| Compound | Space group | Method | Remark | Energy to give off solid I [eV per atom] |
|---|---|---|---|---|
| CsInI3 | Pnma | r2SCAN+rVV10 | the crystal is unstable | 0.75 |
| Ca2YI6 | P2/m | r2SCAN+rVV10 | the crystal is unstable | 2.09 |
| La3Te2I5 | P21/m | r2SCAN+D4 | the crystal is unstable | 1.68 |
| gamma-cesium lead iodide | - | r2SCAN+rVV10 | the crystal is unstable | 1.12 |
| yellow-phase rubidium tin iodide | - | r2SCAN+rVV10 | the crystal is unstable | 0.80 |